Simulation summary

HSE06 on r2SCAN geometries predicts that cubic SiC (F-43m) (stretched equally in all directions within (111), thickness unconstrained) (remark: not checked against measurements) has a biaxial σ$_{ideal}$ (est. at r2SCAN peak strain) of 50.0 GPa.
r2SCAN meta-GGA predicts that Ge_i in amorphous Cu$_{50}$Zr$_{50}$ (geometry-optimized from the largest cavities, site average) (remark: this method missed its lab check; a learned potential made the glass; other atoms move most in some hops; single hops understate the barrier to diffusion) has a lowest single-hop migration barrier of 0.80 eV.
r2SCAN+rVV10//rev-vdW-DF2 predicts that the reaction NH2* → NH* + H* on Si-terminated tetragonal WSi2(112) precovered with 14.5 Si per nm² (1.24 nm² cell) (remark: not checked against measurements; the surface itself rearranges; an adsorbed state may be short-lived; the search may have missed a lower arrangement of the layer) has an energy change of the surface reaction, each species adsorbed on its own of -0.56 eV.
rev-vdW-DF2 predicts that the reaction Al(CH3CH(CH2)CH3)2(dmap)* → Al(CH3CH(CH2)CH3)2* + dmap* on Al/Cu-terminated η2-CuAl(001) (axes b < c < a) (dmap: 1-dimethylamino-2-propoxide) (remark: the barrier may be far too high, as the path may not begin at the reactant's lowest pose) has a transition-state Al–O bond length for the bond being broken of 3.81 angstrom, an imaginary frequency of the transition state (magnitude, rigid slab) of 36 1/cm, a net charge on the adsorbate at the saddle point (Bader partitioning) of -0.53 e and a ZPE correction to the forward barrier of -0.11 eV.